{"compound": "Sn", "space_group": "#141", "system": "β-Sn structure, uniaxial tension along [110], other stress components relaxed", "method": "RPBE", "true tensile stress (at 11.2% tensile strain) [GPa]": 3.11, "true tensile stress (at 12.5% tensile strain) [GPa]": 2.93}
{"compound": "NbAl3", "space_group": "I4/mmm", "system": "D022 structure, under a constant hydrostatic pressure of 8 GPa, in tension along [001], other stresses relaxed, stress and strain counted from the hydrostatic state", "method": "RPBE", "true tensile stress (at 1% tensile strain) [GPa]": 2.86, "true tensile stress (at 2.5% tensile strain) [GPa]": 6.98, "true tensile stress (at 5% tensile strain) [GPa]": 13.3, "true tensile stress (at 7.5% tensile strain) [GPa]": 18.9, "true tensile stress (at 10% tensile strain) [GPa]": 23.8, "true tensile stress (at 12.5% tensile strain) [GPa]": 27.7}